Computed values

At the v2-sregTM level, a two-dimensional structure of Bi₂InSe₄ (space group R3̄m, No. 166) (1 monolayer) shows a work function of 4.9 eV.
At the GGA-PBEsol level, a sheet of GeP shows an ionization energy of 5.9 eV.
At the MVS level, Ni₄Rh (space group I4/m, No. 87) shows a spin polarisation near the Fermi level of -76.68 % and a largest spin moment on one atom of 0.871 μB.
According to r²SCAN, the MnRaSbF (100) surface (space group P4/nmm, No. 129) (slab thickness = 6.7 Å) (remark: not the ground state; doubtful: it includes the strain energy of another functional's geometry) has a surface energy of 0.7 J/m2.